Computed values

With RPBE//rev-vdW-DF2, we obtain for the reaction NbCp(CO)4* + H* → Nb(CO)4* + CpH* on Si-terminated NbSi2(10-12) (remark: the saddle is only one stage's, and another may be higher; the barrier may be far too high, as the path may not begin at the reactant's lowest pose; DFT didn't follow the whole path) an Ea relative to separately adsorbed reactants of 1.72 eV.

With scalar-relativistic LDA, we obtain for the isolated neutral W–Tl diatomic system (lowest electronic state found, head-on collision, by centre-of-mass energy) (remark: not checked against measurements; lacks spin-orbit coupling, which matters here) a r_min(E = 1 eV) of 2.108 Å, a r_min(E = 3 eV) of 2.006 Å, a r_min(E = 10 eV) of 1.796 Å, a r_min(E = 30 eV) of 1.559 Å and a r_min(E = 100 eV) of 1.275 Å.